otherwise H-covered Si(001)-2×1, reaction GeH4(g) → GeH3* + H* (dissociative adsorption) at the two atoms of one dimer (bare Si and bare Si), 2.36 nm² cell | r²SCAN+rVV10 | TS distance between the Ge and Si atoms that become bonded: 3.00 Å | TS distance between the H and Si atoms that become bonded: 1.60 Å | TS bond length of the Ge–H bond that is cleaved: 1.80 Å | lower bound on ν‡ (imaginary mode, absolute value): 225 1/cm